First-principles data

Q: What does r2SCAN give for the point defect Te_{Se} (site 3 of 4) in a sheet of PtSSe (1/12 substitution)?
A: The substitution energy E_sub is 0.2 eV.

Q: What does MS-B86bl give for Ta substituting for Al (site 2 of 3) in FeAl6 (Cmcm) (1 in 24) (remark: doubtful: it includes the strain energy of another functional's geometry)?
A: The substitution energy E_sub is 0.0 eV.

Task: estimate the r2SCAN result for the point defect Fe_{W} (next to 3 Se and 3 Te) in TaW3Se6Te2 (P-6m2) (1/9 substitution) (remark: doubtful: it includes the strain energy of another functional's geometry).
Answer: substitution energy E_sub 1.8 eV

Task: estimate the SCAN+rVV10 result for the point defect Br_{Se} in Sb4S2SeTe3 (P1) (1/4 substitution) (remark: doubtful).
Answer: substitution energy E_sub -0.3 eV

Task: estimate the r2SCAN result for the point defect B_{Sn} in NaCl-type tin selenide (1/16 substitution) (remark: doubtful).
Answer: substitution energy E_sub 1.9 eV

Task: estimate the MACE-MPA-0 (machine-learned potential) result for the point defect C_{B} (next to 4 As) in B4PAs2Sb (R3m) (1/16 substitution).
Answer: substitution energy E_sub 1.9 eV

Q: What does HSE06 give for the point defect Ga_{Zn} in BeZnSi2P4 (I-4) (1/4 substitution) (remark: doubtful: it includes the strain energy of another functional's geometry)?
A: The substitution energy E_sub is 1.0 eV.

Task: estimate the rev-vdW-DF2 result for Lu substituting for La (site 1 of 3) in La5Ru2Ga (Fmmm) (1 in 20) (remark: doubtful: it includes the strain energy of another functional's geometry).
Answer: substitution energy E_sub -0.4 eV